ScHfPd$_6$ (P4/mmm), gold replacing palladium (next to 4 Hf and 8 Pd), 1 in every 24 substituted
functional: HSE06
remark: doubtful
substitution energy: 0.5 eV

YMnGeO$_5$ (P$\bar{1}$), indium replacing germanium, 1 in every 4 substituted
functional: HSE06
substitution energy: 2.6 eV